Simulation summary

When a Ti atom (in Cl3Ti; bonded to 3 Cl, and to 2 O of the surface) of the adsorbed product of the step O-H* + TiCl4 → O-TiCl3* + HCl on monoclinic ZrO2(-111) hydroxylated to 4.5 bridged OH groups/nm² (adsorption density 0.75 nm⁻²) is calculated with r2SCAN+rVV10 (remark: the product may have lower forms), the shortest bond length Ti-Cl is 2.25 Å, the longest bond length Ti-Cl is 2.38 Å, the shortest bond length Ti-O (to the surface) is 1.70 Å, the longest bond length Ti-O (to the surface) is 2.00 Å and the height above the adsorbate-free surface's top heavy atom is 1.1 Å.

When a Ti atom (bonded to 4 Cl, and to 2 F of the surface) of intact adsorbed TiCl4 on fluorinated m-HfO2(-111) slab with 18.3 F atoms per nm² of surface (adsorption density 0.76 nm⁻²) is calculated with r2SCAN+rVV10 (remark: the surface is metastable, as it has a lower form; partly dissociated, with a bond stretched by over 18%; a bond of the surface opens), the shortest bond length Ti-Cl is 2.17 Å, the longest bond length Ti-Cl is 2.73 Å, the shortest bond length Ti-F (to the surface) is 2.07 Å, the longest bond length Ti-F (to the surface) is 2.10 Å and the height above the adsorbate-free surface's top heavy atom is 1.3 Å.